DFT results

Crystal, Space group, Case, Functional, Calculated minimum vertical band gap [eV], measured
trigonal ZrSn3Se8, "P-3m1, No. 164", "2D form, 1L", r²SCAN+D3(BJ), 0.548, -
monoclinic Ge2BiSb3Te8, "Cm, No. 8", "2D form, 1L", GGA-PBEsol, 0.540, -
GeBi2Te4, R-3m, "sheet, 2 layers", HSE06, 0.991, bulk GeBi2Te4 (R-3m): band gap 0.18 eV
LuInO3, R-3, "(0001) surface, 9.8 Å film", HSE06@PBE, 3.797, -
orthorhombic HfO2, "Pca2_1, No. 29", "(100) surface, 7.9 Å slab", HSE06@PBE, 5.864, bulk HfO2 (phase not stated): smallest direct gap 5.9 eV
CsCl-type CsH, -, "(110) surface, 13.6 Å slab", r²SCAN, 3.215, CsH (Fm-3m): band gap 4.4 eV (at zero pressure)
tetragonal ZrSiO4, "I4_1/amd, No. 141", "(110) surface, 4.6 Å slab", GGA-PBE, 4.131, -
W3S4Se2, Cm, "sheet, 1 layer", r²SCAN+rVV10, 1.979, -
SiGe2N4, P21/m, "(010) surface, 7.6 Å film", HSE06@PBE, 2.262, -
orthorhombic LiP5, "Pna2_1, No. 33", "(100) surface, 15.7 Å slab", HSE06@PBE, 1.551, -
tetragonal BaTe3, "P-42_1m, No. 113", "(100) surface, 7.9 Å slab", HSE06, 1.732, -
MgCd2PAs, P3m1, "(11-20) surface, 6.3 Å film", HSE06@PBE, 0.584, -
TlBiS2, R-3m, "(11-20) surface, 8.2 Å film", GGA-PBE, 1.564, bulk TlBiS2 (R-3m): band gap 0.4 eV
α-SnSe, -, -, r²SCAN+rVV10, 0.950, smallest direct gap 1.3 eV
rhombohedral ordered Ga0.5Al0.5N, "R-3m, No. 166", "(11-20) surface, 8.8 Å slab", HSE06@PBE, 1.548, -
RbNaHI, P4mm, "(110) surface, 6.1 Å film", HSE06@PBE, 4.200, -